| crystal | space group | case | method | remark | result |
|---|---|---|---|---|---|
| rhombohedral Zr4CrN5 | R-3m, rhombohedral | uniaxial ε_[0001] = +3.6%, ε⊥ = 0 | GGA-PBEsol | - | DOS spin polarization near EF -16.84 %; uniaxial stress (+ tensile, − compressive) 14.08 GPa |
| PdO2F2 | P-1 | +2.4% biaxial strain in the (100) plane | rev-vdW-DF2 | doubtful | hole conductivity effective mass (directional harmonic mean) 3.147 m_0 |
| tetragonal CuAlOSe | P4/nmm, tetragonal | - | rev-vdW-DF2 | - | average volume per atom 13.8 A^3/atom |
| GaI2 | Cm | - | rev-vdW-DF2 | doubtful | hole conductivity effective mass (directional harmonic mean) 0.973 m_0 |
| monoclinic In2F3 | C2/m, monoclinic | (001) in-plane biaxial strain of +1.5% | r²SCAN | - | average volume per atom 18.3 A^3/atom |
| rhombohedral Ru2CoAl4 | R-3m, rhombohedral | - | HSE | - | formation energy from the elements -0.52 eV per atom |
| β-Al2TiO5 | Cmcm | +2% uniaxial strain along [001], other dimensions held | r²SCAN | - | me* 2.45 m_0 |
| Th3P4-type La3Te4 | - | - | LDA | - | density of states within about 0.4 eV of the Fermi energy 0.726 states/eV per atom |
| hexagonal W2N3 | - | at a pressure of 6 GPa | r2SCAN+D3(BJ) | - | average volume per atom 10.6 A^3/atom |
| tetragonal Pd2CuIn2 | I4/mmm, tetragonal | - | PET-OMat-S (machine-learned potential) | - | average volume per atom 17.4 A^3/atom |
| monoclinic In3Al3As4P2 | Cm, monoclinic | at a pressure of 1 GPa | evGW@r2SCAN | - | calculated minimum direct band gap 1.934 eV |
| tetragonal HgZn4SSe4 | I-4m2, tetragonal | - | GAM | - | me* 0.08 m_0 |